First-principles data

| Crystal | Space group | System | Method | Result |
|---|---|---|---|---|
| cubic TiRe | Pm-3m | - | r2SCAN, harmonic | lowest optical phonon at Γ (negative if imaginary) by r2SCAN 276 cm⁻¹; highest phonon at Γ without the LO shift by r2SCAN 276 cm⁻¹; lowest phonon among the waves that double the cell (negative if imaginary) by r2SCAN 117 cm⁻¹; most imaginary phonon (negative, or 0 if there is none) by r2SCAN 0 cm⁻¹; top of the phonon spectrum by r2SCAN 335 cm⁻¹; mean phonon frequency by r2SCAN 200 cm⁻¹ |
| delafossite CuRhO2 | R-3m | element: Cu | r2SCAN, harmonic | lowest optical phonon at Γ (negative if imaginary) by r2SCAN 138 cm⁻¹; highest phonon at Γ without the LO shift by r2SCAN 695 cm⁻¹; lowest phonon among the waves that double the cell (negative if imaginary) by r2SCAN 43 cm⁻¹; most imaginary phonon (negative, or 0 if there is none) by r2SCAN 0 cm⁻¹; top of the phonon spectrum by r2SCAN 720 cm⁻¹; mean phonon frequency by r2SCAN 372 cm⁻¹ |
| tetragonal BaBe2N2 | I4/mcm | - | r2SCAN+rVV10, harmonic | lowest optical phonon at Γ (negative if imaginary) by r2SCAN 85 cm⁻¹; highest phonon at Γ without the LO shift by r2SCAN 1009 cm⁻¹; lowest phonon among the waves that double the cell (negative if imaginary) by r2SCAN 77 cm⁻¹; most imaginary phonon (negative, or 0 if there is none) by r2SCAN 0 cm⁻¹; top of the phonon spectrum by r2SCAN 1056 cm⁻¹; mean phonon frequency by r2SCAN 487 cm⁻¹ |
| tetragonal Ba3Y2O6 | I4/mmm | - | r2SCAN, harmonic | lowest optical phonon at Γ (negative if imaginary) by r2SCAN 41 cm⁻¹; highest phonon at Γ without the LO shift by r2SCAN 572 cm⁻¹; lowest phonon among the waves that double the cell (negative if imaginary) by r2SCAN -83 cm⁻¹; most imaginary phonon (negative, or 0 if there is none) by r2SCAN -83 cm⁻¹; top of the phonon spectrum by r2SCAN 662 cm⁻¹ |
| NaInTe2 | I4/mcm | - | r2SCAN+rVV10, harmonic | lowest optical phonon at Γ (negative if imaginary) by r2SCAN 49 cm⁻¹; highest phonon at Γ without the LO shift by r2SCAN 194 cm⁻¹; lowest phonon among the waves that double the cell (negative if imaginary) by r2SCAN 26 cm⁻¹; most imaginary phonon (negative, or 0 if there is none) by r2SCAN 0 cm⁻¹; top of the phonon spectrum by r2SCAN 199 cm⁻¹; mean phonon frequency by r2SCAN 96 cm⁻¹ |
| cubic Ti3AuN | Pm-3m | - | r2SCAN, harmonic | lowest optical phonon at Γ (negative if imaginary) by r2SCAN 135 cm⁻¹; highest phonon at Γ without the LO shift by r2SCAN 641 cm⁻¹; lowest phonon among the waves that double the cell (negative if imaginary) by r2SCAN 54 cm⁻¹; most imaginary phonon (negative, or 0 if there is none) by r2SCAN 0 cm⁻¹; top of the phonon spectrum by r2SCAN 641 cm⁻¹; mean phonon frequency by r2SCAN 268 cm⁻¹ |
| cubic Ti3Ga2N | P4_132 | - | r2SCAN, harmonic | lowest optical phonon at Γ (negative if imaginary) by r2SCAN 108 cm⁻¹; highest phonon at Γ without the LO shift by r2SCAN 541 cm⁻¹; lowest phonon among the waves that double the cell (negative if imaginary) by r2SCAN 90 cm⁻¹; most imaginary phonon (negative, or 0 if there is none) by r2SCAN 0 cm⁻¹; top of the phonon spectrum by r2SCAN 543 cm⁻¹; mean phonon frequency by r2SCAN 264 cm⁻¹ |
| half-Heusler TaRuSb | - | - | r2SCAN+rVV10, harmonic | lowest optical phonon at Γ (negative if imaginary) by r2SCAN 165 cm⁻¹; highest phonon at Γ without the LO shift by r2SCAN 237 cm⁻¹; lowest phonon among the waves that double the cell (negative if imaginary) by r2SCAN 105 cm⁻¹; most imaginary phonon (negative, or 0 if there is none) by r2SCAN 0 cm⁻¹; top of the phonon spectrum by r2SCAN 296 cm⁻¹; mean phonon frequency by r2SCAN 173 cm⁻¹ |